DFT results

| formula | space group | theory | max. AM spin splitting [eV] | average altermagnetic spin splitting [eV] | energy of the lowest non-altermagnetic order relative to the lowest altermagnetic order [meV per magnetic atom] |
|---|---|---|---|---|---|
| AgF4 | Fdd2 | r²SCAN | 0.12 | 0.014 | 0.6 |